antipolar orthorhombic (Pbca) Hf0.5Zr0.5O2 with Ca on 3.12% of the cation sites and compensating vacancies on 1.56% of the O sites, clamped to the polar phase's (001) plane at 0% biaxial strain, in its own lowest orientation, one quasi-random Zr16Hf15CaO63 cell; r²SCAN+rVV10; ECN(Ca) 6.0; average bond length of Ca 2.306 Å; ECN(Hf) 6.7; average bond length of Hf 2.131 Å; ECN(Zr) 6.7; average bond length of Zr 2.150 Å
polar orthorhombic (Pca21) ZrO2 with Ca on 3.12% of the cation sites and compensating vacancies on 1.56% of the O sites, (001) film at -3% biaxial strain, one quasi-random Zr31CaO63 cell; r²SCAN+rVV10; ECN(Ca) 5.8; average bond length of Ca 2.270 Å; ECN(Zr) 6.7; average bond length of Zr 2.120 Å; ECN(O) 3.4; average bond length of O 2.120 Å
P21/c monoclinic phase of HfO2 with Ca dopants at 3.12% of cation sites and charge-neutralizing O vacancies at 1.56% of sites, +3% biaxial strain relative to the polar phase's (111) plane, lowest-energy orientation for this phase, one Hf31CaO63 SQS cell; r²SCAN+rVV10; ECN(Ca) 5.9; average bond length of Ca 2.282 Å; ECN(Hf) 6.6; average bond length of Hf 2.126 Å; ECN(O) 3.4; average bond length of O 2.127 Å